Computed values

* caesium nickel bromide (CsNiBr<sub>3</sub>) [P6<sub>3</sub>/mmc], (11-20) surface, film thickness 14.8 Å: PBEsol surface energy 0.16 J/m²
* La<sub>2</sub>Pd<sub>4</sub>InAl [P-3m1], (10-10) surface, film thickness 7.8 Å: WC (remark: doubtful: it includes the strain energy of another functional's geometry) surface energy 1.51 J/m²
* Ru<sub>5</sub>Rh [Cm], (010) surface, film thickness 5.4 Å: PET-OMat-S (machine-learned potential) surface energy 3.15 J/m²
* rutile-type ruthenia, (110) surface, film thickness 15.8 Å: r2SCAN surface energy 1.42 J/m²
* Hg<sub>2</sub>Zn<sub>3</sub>Se<sub>2</sub>Te<sub>3</sub> [R3m], (11-20) surface, film thickness 6.5 Å: BEEF-vdW (remark: doubtful: it includes the strain energy of another functional's geometry) surface energy 0.25 J/m²
* LaPtGe2 [Cmcm], (001) surface, 4.4 Å film: r2SCAN surface energy 1.10 J/m²
* BaPt<sub>2</sub>GeBi [P2<sub>1</sub>/m], (010) surface, film thickness 7.0 Å: HISS+SOC (remark: doubtful: it includes the strain energy of another functional's geometry) surface energy 0.70 J/m²
* KAg2SbSe4 [I-42m], (100) surface, 10.5 Å film: PBEsol (remark: doubtful: the cells may differ in a second way, such as a distortion that only some of them made, so their differences needn't come from the stated change) surface energy 0.15 J/m²
* La<sub>4</sub>Pd<sub>2</sub>Ag<sub>5</sub> [P2/m], (100) surface, film thickness 22.1 Å: r2SCAN+SOC (remark: doubtful: it includes the strain energy of another functional's geometry) surface energy 0.88 J/m²
* LaIrNi<sub>2</sub> [R3m], (11-20) surface, film thickness 4.2 Å: PBEsol surface energy 1.83 J/m²
* ZrNb<sub>2</sub>MoN<sub>4</sub> [P3m1], (11-20) surface, film thickness 4.5 Å: HSE06 (remark: doubtful: it includes the strain energy of another functional's geometry) surface energy 2.23 J/m²
* La3Pd2Au3 [Cmcm], (010) surface, 10.5 Å film: HSE06 (remark: doubtful: it includes the strain energy of another functional's geometry) surface energy 0.89 J/m²
* Rb<sub>2</sub>AgCl<sub>7</sub> [C2/m], (010) surface, film thickness 10.3 Å: LDA (remark: doubtful: it includes the strain energy of another functional's geometry) surface energy 0.18 J/m²
* MoZn<sub>3</sub> [P6<sub>3</sub>/mmc], (0001) surface, film thickness 11.1 Å: r2SCAN+D3(BJ)-ATM surface energy 2.06 J/m²
* Pb<sub>4</sub>CdS<sub>5</sub> [Immm], (100) surface, film thickness 6.1 Å: r2SCAN surface energy 0.67 J/m²
* alpha-ruthenium tetraphosphide, (010) surface, film thickness 9.3 Å: PET-MAD-S 1.6 (machine-learned potential) surface energy 1.85 J/m²
* Ti<sub>2</sub>NbC<sub>2</sub>N [I4mm], (110) surface, film thickness 13.0 Å: optB88-vdW (remark: doubtful: it includes the strain energy of another functional's geometry) surface energy 1.73 J/m²
* Ti<sub>2</sub>FeIr [P4/mmm], (110) surface, film thickness 6.3 Å: PET-OMat-S (machine-learned potential) surface energy 2.12 J/m²
* Na3Bi [P-3c1], (10-11) surface, 10.3 Å film: PET-OMat-S (machine-learned potential) surface energy 0.36 J/m²
* TaW2Mo [Imm2], (010) surface, 4.5 Å film: r2SCAN+SOC surface energy 3.18 J/m²
* MnCoZn<sub>2</sub> [I4/mmm], (100) surface, film thickness 3.6 Å: SevenNet-l3i5 (machine-learned potential) surface energy 1.42 J/m²
* Y<sub>4</sub>SiSe<sub>3</sub> [I4/mmm], (100) surface, film thickness 11.4 Å: r2SCAN surface energy 0.66 J/m²
* CmO<sub>2</sub> [Fm-3m], (311) surface, film thickness 9.7 Å: LDA+U surface energy 1.64 J/m²
* ordered NbW<sub>0.5</sub>Mo<sub>0.5</sub> [P4/mmm], (110) surface, film thickness 9.0 Å: PET-OMat-S (machine-learned potential) surface energy 2.62 J/m²
* ordered Mg<sub>0.5</sub>Zn<sub>0.5</sub>Sc [P4mm], (110) surface, film thickness 8.9 Å: PBEsol surface energy 1.14 J/m²
* NiAgCu<sub>2</sub>Al<sub>6</sub> [P3m1], (11-20) surface, film thickness 6.2 Å: PET-OMat-S (machine-learned potential) surface energy 1.08 J/m²
* Al5CuPtSr [Imm2], (010) face, thickness t = 7.3 Å: PBEsol surface energy 1.34 J/m²
* CaLaInGa [F-43m], (110) surface, film thickness 10.7 Å: vdW-DF (remark: doubtful: it includes the strain energy of another functional's geometry) surface energy 0.75 J/m²
* Sr<sub>4</sub>RhPt [C2/c], (001) surface, film thickness 8.3 Å: r2SCAN surface energy 0.67 J/m²
* SnAg2BeTe4 [I-42m], (100) face, thickness t = 9.1 Å: PBEsol surface energy 0.48 J/m²
* YCu<sub>4</sub>P<sub>2</sub> [P4<sub>2</sub>/mnm], (001) surface, film thickness 7.5 Å: r2SCAN surface energy 1.28 J/m²
* MgY<sub>2</sub>Se<sub>3</sub> [I4/mmm], (100) surface, film thickness 7.9 Å: PET-OMat-S (machine-learned potential) surface energy 0.79 J/m²